Calculations on the (102) surface of ZnThPN [P4/nmm, tetragonal] with r²SCAN+rVV10 yield an ionization potential (same functional as the slab calculation) of 4.17 eV and an electron affinity χ at the slab's level of theory of 3.63 eV.
With r²SCAN+rVV10, we obtain for the (011) surface of ThTeF2 [Pmmn, orthorhombic] an ionization potential (same functional as the slab calculation) of 5.05 eV and an electron affinity χ at the slab's level of theory of 3.39 eV.
With r²SCAN+rVV10, we obtain for the (100) surface of Ra2ZnAs2 [Ibam] an ionization potential (same functional as the slab calculation) of 2.61 eV and an electron affinity χ at the slab's level of theory of 1.65 eV.
With r²SCAN+rVV10, we obtain for the (110) surface of chalcopyrite ZnSiP2 [I-42d] an ionization potential (same functional as the slab calculation) of 5.64 eV and an electron affinity χ at the slab's level of theory of 4.14 eV.
Calculations on the (11-20) surface of ZrGa2ZnN4 [P3m1, trigonal] with DFT-r2SCAN yield an ionization potential (same functional as the slab calculation) of 5.12 eV and an electron affinity χ at the slab's level of theory of 2.90 eV.
With r²SCAN+rVV10, we obtain for the (10-10) surface of TiLi2F6 [P-31m, trigonal] (against: InP) an ionization potential (same functional as the slab calculation) of 9.01 eV and an electron affinity χ at the slab's level of theory of 3.78 eV.
Calculations on the (111) surface of Li2NaSb [Fm-3m, cubic] with r²SCAN+rVV10 yield an ionization potential (same functional as the slab calculation) of 2.54 eV and an electron affinity χ at the slab's level of theory of 1.36 eV.
Calculations on the (010) surface of SnHfO4 [Pmn2_1, orthorhombic] with r²SCAN+rVV10 yield an ionization potential (same functional as the slab calculation) of 8.44 eV and an electron affinity χ at the slab's level of theory of 5.33 eV.
Calculations on the (001) surface of tetragonal BiOCl [P4/nmm, tetragonal] with r²SCAN+rVV10 yield an ionization potential (same functional as the slab calculation) of 7.78 eV and an electron affinity χ at the slab's level of theory of 4.80 eV.
Calculations on the (001) surface of CuAgI2 [P4/nmm, tetragonal] with r²SCAN+rVV10 yield an ionization potential (same functional as the slab calculation) of 5.03 eV and an electron affinity χ at the slab's level of theory of 3.67 eV.
With r²SCAN+rVV10, we obtain for the (01-12) surface of AlAsO4 [R32, rhombohedral] (atoms: as cut) an ionization potential (same functional as the slab calculation) of 8.45 eV and an electron affinity χ at the slab's level of theory of 4.46 eV.
With r²SCAN+rVV10, we obtain for the (100) surface of monoclinic AlGaO3 [C2/m, monoclinic] (against: GaAs) an ionization potential (same functional as the slab calculation) of 7.09 eV and an electron affinity χ at the slab's level of theory of 3.08 eV.